DFT results

[DFT-LDA] MgO:Be (rock salt, 1 Be_Mg in 16 f.u.), film orientation: (111), biaxial strain: 0%, SG: R3m, axes: pseudocubic a ≤ b ≤ c, T: 0 K, single domain, constant strain (remark: the same calculation in r2SCAN+rVV10 missed its lab check; r2SCAN+rVV10 misses the rise in permittivity seen in real (Be,Mg)O films): smallest eigenvalue of the static dielectric tensor = 9.68, principal static dielectric constant ε2 (ε1 ≤ ε2 ≤ ε3) = 9.69, largest principal static dielectric constant = 10.5
[scalar-relativistic PBE0] isolated system of one neutral indium atom and one neutral tantalum atom, lowest state found, classical two-body scattering using the repulsive portion of V(R), COM collision energy (remark: not checked against measurements): transport cross-section σtr at E = 100 eV = 5.46 Å², transport cross-section σtr at E = 300 eV = 3.50 Å², transport cross-section σtr at E = 1000 eV = 2.02 Å², transport cross-section σtr at E = 3000 eV = 1.14 Å²
[transition-state theory on optB88-vdW//r²SCAN+rVV10] methyl-functionalized amorphous SiO2 (model of SiOCH) with 2.8 Si-CH3/nm² and 1.4 OH/nm², reaction C2H3O2* + NH3 → AcOH + NH2* at a full inhibitor layer of acetic acid (bound by AcOH + OH* → C2H3O2* + H2O; 0.7 per nm²), 1.45 nm² supercell, gas pressure 10 Pa (remark: r2SCAN+rVV10 missed its lab check on layers' densities and losses; one patch of a glass that a learned potential made; the slab may have a lower form): log10(r_net / s⁻¹) per site at 150 °C, competing reactions neglected = -3.0, log10(r_net / s⁻¹) per site at 250 °C, competing reactions neglected = -2.4, log10(r_net / s⁻¹) per site at 350 °C, competing reactions neglected = -1.9, log10(r_net / s⁻¹) per site at 450 °C, competing reactions neglected = -1.6
[LAK] Nb on Al's site in a stack of amorphous Al2O3 between Mo(110) electrodes with 6.2 more O per nm², 2.1 Å from the electrode's outer plane at interface 1, at a site bonded to 5 O, 8.9×10¹³ per cm² (remark: one site in one model; not checked against measurements): formation energy at the electrode's Fermi level (against bcc Nb and fcc Al) = 1.55 eV
[r²SCAN with a full core hole] amorphous In-Ga-Zn oxide (In:Ga:Zn = 1:3:2), O atom (neighbours Ga at 1.86 Å (which has 4 O), Zn at 2.09 Å (4 O), In at 2.13 Å (5 O), In at 2.39 Å (6 O)), defect-free, quenched sample 2, 1 eV broadening, energy scale calibrated to ZnO's measured peak (remark: not checked against measurements; a learned potential made the glass): O K-edge absorption cross section at the 1st of 2 peaks = 1.06 Mb, cross section at the 2nd of 2 maxima in the O K-edge NEXAFS = 1.07 Mb
[optB88-vdW//rev-vdW-DF2] reaction 1/2 Co2(CO)8(g) → Co(s) + 4 CO(g) (remark: this method missed its lab check, putting depositions too far uphill): ΔEel for the reaction = 3.13 eV, Gibbs free energy of reaction at 200 °C and 1 bar partial pressure of each gas = 0.47 eV, Gibbs free energy of reaction at 300 °C and 1 bar partial pressure of each gas = -0.04 eV, Gibbs free energy of reaction at 400 °C and 1 bar partial pressure of each gas = -0.53 eV
[r²SCAN+rVV10] polar orthorhombic (Pca21) Hf0.25Zr0.75O2 with Sr on 3.12% of the cation sites and compensating vacancies on 1.56% of the O sites, stress-free, one quasi-random Zr24Hf7SrO63 cell, single domain, axis 1 the long one and 3 along the polarization as counted from fluorite: clamped-ion term e33^(0) = 0.60 C/m2, internal-strain term of e33 = -2.17 C/m2, C33 at fixed internal atomic coordinates = 417 GPa
[PBEsol on rescaled r²SCAN geometries] copper dialuminide (No. 140), C at a vacancy trap on the Al sublattice, C adjacent to 4 Al, including the cost of creating the vacancy, CH4 as C source with H2 as by-product, elemental reservoir for the removed Al (remark: not checked against measurements): E_sol (no ZPE) = 3.94 eV, ΔE_sol (with r2SCAN ZPE correction) = 3.39 eV
[PBEsol (partly with r²SCAN force constants) + T-matrix and Boltzmann transport] sapphire (alumina), Sb_Al center, 1e20 neutral defects per cm³ at 300 K, in the relaxation time approximation (remark: the same calculation in r2SCAN missed its lab check; may not be converged in the phonon mesh): 50% accumulation frequency of the lattice thermal conductivity = 5.0 THz, phonon mean free path ℓ at which the normalised accumulated κ is 50% = 31 nm
[binary-encounter-Bethe (BEB) theory on Hartree-Fock orbitals with an ωB97M-V threshold] gaseous W(O)H, name: hydridooxotungsten (remark: not checked against measurements; Hartree-Fock's electronic state may differ from DFT's): total EI cross section (70 eV) = 6.66 Å², total EI cross section (100 eV) = 6.51 Å², total EI cross section (200 eV) = 5.28 Å², total EI cross section (500 eV) = 3.17 Å², total EI cross section (1000 eV) = 1.94 Å²
[transition-state theory on rev-vdW-DF2//r²SCAN+rVV10 (no better than guessing on published processes)] bare W(110) versus hydroxylated monoclinic HfO2(-111), with 2.3 terminal OH and 2.3 bridging OH per nm², initial uptake of tetrakis(dimethylamido)hafnium with no inhibitor, precursor at 10 Pa (remark: this method missed its lab check on sticking probabilities; first steps on ideal surfaces, not a film's selectivity; this approach missed its lab check on selectivity; uptake on W(110) may be too high; uptake on crystalline HfO2 may be too high): log10 of the uptake rate on W(110) over that on crystalline HfO2 (150 °C) = 0.0, log10 of the uptake rate on W(110) over that on crystalline HfO2 (250 °C) = 0.0, log10 of the uptake rate on W(110) over that on crystalline HfO2 (350 °C) = 0.0
[a mean-field microkinetic model on r²SCAN+rVV10//rev-vdW-DF2 (worse than guessing on published processes)] thermal ALD of Ir on Ir(111) from Ir(MeCp)(chd), then O3, doses: 10 Pa for 2 s then 100 Pa for 10 s, with 5 s purges, chd: 1,3-cyclohexadiene (remark: this model missed its lab check; the model has no sink for the precursor's carbon, so any that stays limits growth; no sign that the precursor is stable; saturation is unsure, as dense layers rebuild the surface; the window has gaps): ALD window upper limit (scan range 50–400 °C) = 400 °C
[BEEF-vdW on rescaled rev-vdW-DF2 geometries] Zn in place of one Al atom 2.7 Å below the Al-terminated γ-TiAl(110) surface, indices of the four-atom cell (remark: the same calculation in rev-vdW-DF2 missed its lab check on pure metals): energy to replace one aluminum atom with zinc using the elemental solids as reservoirs = 0.45 eV, segregation energy E_seg with respect to the same type of site at a depth of 5.5 Å (negative if this site is favoured) = -0.01 eV
[r²SCAN+rVV10] amorphous SiO2 with one OH group per six Si atoms (Si36O75H6 model), one Ne atom, guest at the saddle point in one glass model's migration bottleneck, inside a ring with 7 Si and 7 O members, centred 2.1 Å from the nearest atom before gas insertion, tightest contact Ne to O 2.34 Å (remark: the glass is a bond-switching model): Bader atomic charge Q(Ne) = -0.03 e, displacement of the most displaced atom of the amorphous host = 0.30 Å, distortion energy of the glass matrix = 0.16 eV
[PBEsol ΔSCF on r²SCAN+rVV10 geometries] bare NiAl(110), O atom (in C2H3O; bonded to C, and to Al of the surface; accepting an H bond from O) of reacted acetic acid (split into C2H3O (on Al and Ni) and OH (on Al and Ni)), coverage 1.08 per nm² (remark: its lab check passed, but had no case like this; other products may be lower): O 1s core-level binding energy relative to EF (calibrated against one experimental peak) = 531.53 eV
[RPBE + harmonic transition-state theory on rescaled r²SCAN geometries and vibrations] tungsten (No. 229), hydrogen interstitial migration, without tunneling correction, p(H2) = 1 bar, dilute limit assumed, compound formation ignored (remark: the same calculation in r2SCAN missed its lab check on activation energies): common logarithm of the permeability coefficient in atoms per metre per second at 100 °C = 1.4, common logarithm of the permeability coefficient in atoms per metre per second at 400 °C = 9.3, common logarithm of the permeability coefficient in atoms per metre per second at 800 °C = 13.0
[scalar-relativistic Hartree-Fock] isolated system of one neutral carbon atom and one neutral xenon atom, lowest state identified, atoms colliding head-on, vs. initial relative kinetic energy (remark: not checked against measurements): distance of closest approach at 1000 eV = 0.4416 Å, distance of closest approach at 3000 eV = 0.2779 Å
[optB88-vdW//r²SCAN+rVV10] bare Mo(110), reaction [C5H7O2]* + Hf(NMe2)4 → NMe2* + [C5H7O2]Hf(NMe2)3* (Hf(NMe2)4 = tetrakis(dimethylamido)hafnium) at a full inhibitor layer of acetylacetone (enol) (bound by Hacac → C5H7O2* + ½ H2; 3.3 per nm²), 1.54 nm² cell (remark: not checked against measurements; a higher saddle may lie on the way; an unconfirmed saddle): transition-state level, with the zero of energy at the separated reactants = 2.08 eV, reaction barrier from the adsorbed state = 3.02 eV
[DFT (r2SCAN)] monoclinic zirconia, Ge_Zr-O_i pair, most stable geometry for each charge state (remark: not checked against measurements): (0/2−) charge transition level above the VBM = 1.62 eV, pressure coefficient of the (0/-2) charge transition level with respect to the valence band edge = -23 meV/GPa, linear pressure coefficient of E_CBM − ε(0/-2) = 24 meV/GPa
[DD-r²SCAN] beta-silicon nitride, Sb_Si center, total magnetic moment 1 μB for q = -2 and 0 μB for q = -3 (remark: it has rearranged away from the named sites; such values missed their lab check): relaxation energy in charge state -2, from the equilibrium geometry of charge state -3 = 1.60 eV, relaxation energy in charge state -3, from the equilibrium geometry of charge state -2 = 1.20 eV
[RPBE//rev-vdW-DF2] reaction Ru(acac)* + O* → Ru(CH3C(O)CHC(CH2)O)* + OH* on Ru(10-11), acac: acetylacetonate (remark: this method puts whole depositions too far uphill; close to its periodic image, so may depend on the cell's size): energy change of the surface reaction, each species adsorbed on its own = 0.19 eV
[DD-PBE0] vacant O site in amorphous In–Ga–Zn oxide (In:Ga:Zn = 1:1:4), 156-atom supercell, sample 6 (remark: a learned potential made the glass; not checked against measurements): energy of the conduction band minimum relative to the (+2/0) transition level, between each charge state's most favourable site = 0.05 eV
[DFT (r2SCAN)] amorphous mixed oxide of indium, gallium and zinc in the atomic proportions 2:1:1, O atom (bonded to 1 In and 2 Ga; 3.25 Å from the defect) at an O vacancy (charge 0; the missing O was bonded to 3 In; nearest metals In at 1.7 Å, In at 1.9 Å, In at 2.3 Å, In at 3.1 Å and Ga at 3.3 Å) (remark: not checked against measurements; a learned potential made the glass; with the core hole its sign may differ): O 1s XPS binding energy shift (initial-state approximation) referenced to the mean of all O sites in the defect-free film = -0.14 eV, ΔEB(O 1s, initial state) with respect to the same site in the defect-free cell = -0.14 eV
[DFT-LDA] MgO:Be (rock salt, 4 Be_Mg in 16 f.u.), single SQS, (001) film under +2% biaxial strain, space group P1 (remark: not checked against measurements): calculated band gap = 4.69 eV
[r²SCAN+rVV10] CF4 adsorbed on fluorinated monoclinic HfO2(-111), with 18.3 F per nm², coverage 0.76 per nm², intact (remark: the surface is metastable, as it has a lower form): substrate deformation energy E_def,sub = 0.02 eV, E(adsorbate in adsorbed geometry) − E(relaxed free adsorbate) = 0.01 eV, interaction energy (E_int) of the distorted fragments, adsorbate and surface = -0.34 eV, non-local van der Waals contribution to the adsorption energy = -0.21 eV, change in zero-point energy upon adsorption = 0.02 eV, highest-frequency harmonic mode of the adsorbate = 1261 cm^-1
[binary-encounter-Bethe (BEB) theory on Hartree-Fock orbitals with an ωB97M-V threshold] gaseous P(SiH3)2, name: bis(silyl)phosphorus (remark: not checked against measurements): total EI cross section (70 eV) = 12.5 Å², total EI cross section (100 eV) = 11.5 Å², total EI cross section (200 eV) = 8.40 Å², total EI cross section (500 eV) = 4.61 Å², total EI cross section (1000 eV) = 2.72 Å²
[RPBE//rev-vdW-DF2] Ta(CO)4* on Si-terminated TaSi2(10-12) (remark: the same calculation in rev-vdW-DF2 missed its lab check; the surface itself rearranges): E_f (vs. Ta(s), CH4(g), H2O(g), H2(g)) = 7.61 eV
[LAK on r²SCAN geometries] amorphous InGaZnO4 (cooled at 270 K/ps), Ga atom (neighbours O at 1.80, 1.82 and 1.91 Å; H at 1.63 Å; nearest metal Zn at 3.13 Å; 1.63 Å from the defect) at an O vacancy holding two H (charge 0; as two H on metals; the missing O was bonded to 2 Ga and 1 Zn; nearest metals Zn at 1.8 Å, Ga at 2.0 Å, Ga at 2.2 Å, In at 3.6 Å and Zn at 3.7 Å) (remark: such values missed their lab check; a learned potential made the glass; includes a lasting rearrangement of the glass): ⁷¹Ga QCC (C_Q) = -14.4 MHz, quadrupolar asymmetry = 0.88
[hybrid DFT (HSE06)] silicon, Rh_Si center, most stable geometry for each charge state (remark: the spin is unsure): (0/-1) charge transition level above the VBM at -1.5% hydrostatic volume change = 0.868 eV, (0/-1) charge transition level above the VBM at +1.5% hydrostatic volume change = 0.902 eV, ε(0/-1) − E_VBM at -2% (001) biaxial strain, lowest-energy orientation = 0.659 eV, ε(0/-1) − E_VBM at +2% (001) biaxial strain, lowest-energy orientation = 0.667 eV, thermodynamic transition level (0/-1) relative to the valence band maximum, uniaxial stress along [110] giving -1% strain, energetically preferred orientation = 0.779 eV, thermodynamic transition level (0/-1) relative to the valence band maximum, uniaxial stress along [110] giving +1% strain, energetically preferred orientation = 0.791 eV
[HSE06 on r²SCAN geometries] amorphous mixed oxide of indium, gallium and zinc in the atomic proportions 1:3:6, O atom (bonded to 1 In, 1 Ga and 2 Zn; 3.62 Å from the defect) at an O vacancy holding one H (charge -1; as H on metal; the missing O was bonded to 2 Ga and 1 Zn; nearest metals Ga at 1.8 Å, Zn at 2.0 Å, Ga at 2.4 Å, Zn at 2.5 Å and Zn at 3.1 Å) (remark: such values missed their lab check; a learned potential made the glass; it may ionize in a larger cell; metals trap two of the electrons, and in HSE06 such forms are almost never as stable as charge +1): ¹⁷O QCC (C_Q) = -2.90 MHz
[DFT (PBEsol)] Ir-enriched APB on (1 1 1) with fault vector 1/2[1 -1 1] in CsCl-type IrAl (remark: not checked against measurements): antiphase boundary (APB) energy in equilibrium with elemental Al = 3.011 J/m²
[LAK on r²SCAN geometries] amorphous oxide of In and Zn in the atomic ratio 1:3, In atom (bonded to 5 O; to 6 O without the defect; 2.62 Å from the defect) at an O vacancy (charge 0; the missing O was bonded to 2 In and 2 Zn; nearest metals Zn at 1.6 Å, In at 2.0 Å, Zn at 2.2 Å, In at 2.6 Å and Zn at 2.7 Å) (remark: such values missed their lab check, which had only other elements; a learned potential made the glass; it may ionize in a larger cell): ¹¹⁵In quadrupolar coupling constant C_Q = 314 MHz